Computed values

* adsorbed CH3 on the (110) surface of molybdenum, 1.12 nm² cell: RPBE//rev-vdW-DF2 (remark: a forced packing, past saturation) average E_ads at 11.6 adsorbates/nm², negative for exothermic adsorption -1.02 eV
* NO adlayer/ε-TaN(10-11) (N-terminated), 1.12 nm² cell: optB88-vdW//rev-vdW-DF2 (remark: not checked against measurements; the surface itself rearranges; at best metastable in rev-vdW-DF2) average E_ads at 6.3 adsorbates/nm², negative for exothermic adsorption -3.02 eV